Simulation summary

CdZnSSe in Pmm2 | PBEsol | m_e* 0.10 mₑ
MgSiAs2O8 in Amm2, +1% uniaxial strain along [010] | r2SCAN | m_e* 0.41 mₑ